First-principles data

monoclinic Ga2O3, point defect Mn_Ga, -1 charge state, spin-5/2, at the Ga site with 6 O neighbors at an average distance of 2.00 Å, near-Cs symmetry
functional: r2SCAN on HSE06 geometries
total spin population on the Ga atoms: 0.05 electrons
total spin population on the Mn atoms: 4.58 electrons
total spin population on the O atoms: 0.38 electrons

wurtzite GaN [P6_3mc], (Sn_Ga–V_Ga) defect complex, q = +1, S = 3/2, approximate Cs symmetry
functional: r2SCAN on HSE06 geometries
remark: the ground state is unsure
total spin population on the Ga atoms: -0.04 electrons
total spin population on the N atoms: 3.05 electrons
total spin population on the Sn atoms: 0.00 electrons

zinc-blende GaP [F-43m], point defect Ge_P, q = 0, S = 1/2, approximately C1 symmetry
functional: r2SCAN on HSE06 geometries
remark: sensitive to the k-mesh
total spin population on the Ga atoms: 0.22 electrons
total spin population on the Ge atoms: 0.21 electrons
total spin population on the P atoms: 0.57 electrons